Computed values

Calculations on Cu2Cr3NbS8 (space group R-3m) with GGA-PBEsol yield a bulk modulus of 98 GPa.
With SevenNet-l3i5 (machine-learned potential), we obtain for MoIrNi (space group P21/m, No. 11) (remark: doubtful: it relaxed to a cell whose proportions differ from the given one's by over 8%) a bulk modulus of 273 GPa.
Calculations on LaRuFeSi2 (space group I-4m2, No. 119) with r²SCAN yield a bulk modulus of 119 GPa.
With GGA-PBEsol, we obtain for Sr3SnSe (space group Pm-3m, No. 221) a bulk modulus of 31 GPa.